Computed values

Formula & Case & Theory & Remark & Initial-state In 1s core-level binding energy shift relative to the In average in the defect-free film [eV] & ΔE$_{B}$(In 1s, initial state) with respect to the same site in the defect-free cell [eV] \\
\hline
amorphous In-Ga oxide (In:Ga = 2:1) & In atom (neighbours O at 2.24, 2.24, 2.26, 2.28, 2.31 and 2.36 Å; H at 1.91 Å; nearest metal Ga at 3.33 Å; 1.91 Å from the defect) at an O vacancy holding one H (charge +1; as H on metal; the missing O was bonded to 4 In; nearest metals In at 2.0 Å, In at 2.3 Å, In at 2.4 Å, In at 2.5 Å and In at 3.3 Å) & r²SCAN & not checked against measurements; a learned potential made the glass; includes a lasting rearrangement of the glass; without the cell's charged background, about 0.2 eV higher per unit of positive charge; with the core hole its sign may differ & 0.51 & 0.28 \\
non-crystalline In-Zn oxide of metal composition In:Zn = 5:1 & In atom (bonded to 5 O; to 6 O without the defect; 2.32 Å from the defect) at an O vacancy (charge 0; the missing O was bonded to 4 In; nearest metals In at 1.9 Å, In at 2.3 Å, In at 2.5 Å, In at 2.7 Å and Zn at 3.1 Å) & r²SCAN & not checked against measurements; a learned potential made the glass; it may ionize in a larger cell; with the core hole its sign may differ & 0.10 & 0.23 \\